Crystal & Space group & System & Method & Mean density of states in a window of roughly ±0.2 eV centred on E_F [states/eV per atom] \\
\hline
Au1 Cu3 Ge4 & P2/m, no. 10 & +3% strain applied along the [100] axis & rSCAN & 0.335 \\